DFT results

1. CH₃CNCH₂ on (010)-oriented NiSi with a mixed Ni/Si terminating layer (crystal axes chosen so that b < a < c): RPBE//rev-vdW-DF2 (remark: the same calculation in rev-vdW-DF2 missed its lab check) formation energy referenced to gas-phase CH₄, NH₃ and H₂ 3.78 eV
2. an O vacancy near the interface of HfO2 on Ge(001), 3.5 Å into the amorphous HfO2 from interface 2, the lower (001) face of Ge against HfO2, at a site bonded to 3 Hf, Fermi level at the VBM of Ge, against O2 molecules: HSE06 (remark: one site in one model; a lower structure may be missing; not checked against measurements) ΔEf, charge state +2 2.22 eV